First-principles data

At the r2SCAN+SOC level, the (010) surface of Ir2Rh3 in P21/m (7.6 Å film) shows a DOS within ~0.2 eV of EF of 1.582 states/eV per atom.

At the PET-OMAD-S (machine-learned potential) level, In2Ga6As2Bi5Sb in Fmm2 shows a transverse sound velocity vt of the polycrystalline aggregate of 1.679 km/s and a θD^el of 179.4 K.

At the DFT (r2SCAN) level, Al2Ge2O7 in P21/m shows a lattice constant a of 4.870 angstrom, a b of 6.849 angstrom and a lattice parameter c of 7.594 angstrom.

According to rVV10, a two-dimensional (2D) nanosheet of ordered HfS1.4Se0.6 in Cm (layer count 2) has a hole effective mass mh* harmonically averaged over directions of 0.242 m₀.

At the DFT-PBEsol level, a Pb_V center (6-fold site) in V3B2 in P4/mbm (1/18 substitution) shows a substitution energy of 6.90 eV.

At the DFT (r2SCAN) level, NiAuTe4 in P2/m shows a lattice constant a of 5.333 angstrom, a b of 3.998 angstrom and a lattice parameter c of 7.369 angstrom.

According to hybrid DFT (HSE06), ordered Sn0.25Ge0.75Se2 in C2 has an arithmetic mean of the Voigt and Reuss shear moduli of 10.95 GPa, a Hill Young's modulus EH of 26.89 GPa, a Poisson's ratio (Hill) of 0.228, a longitudinal wave speed cL in a polycrystal of 2.631 km/s, a transverse sound velocity vt of the polycrystalline aggregate of 1.562 km/s and a θD^el of 166.0 K.

At the r2SCAN+rVV10 level, Te substituting for Sb (next to 3 Ga and 1 In) in InGa7P6Sb2 in Pm (1 in 4) (remark: doubtful) shows a substitution energy of 0.38 eV.